First-principles data

| Formula | Symmetry | Case | Functional | Remark | Workfunction [eV] | experimental value |
|---|---|---|---|---|---|---|
| cubic TiN | #225 | (553) surface plane, bulk-terminated steps on Ti-terminated (111) terraces, second most stable edge termination in PBEsol at chemical potentials midway between the elemental limits, lowest-coordinated atom Ti (CN = 2), N deficit of 0.33 per step period versus bulk plus terraces | LDA on rescaled PBEsol geometries | not checked against measurements | 4.3 | TiN (Fm-3m): work function = 3.74 eV |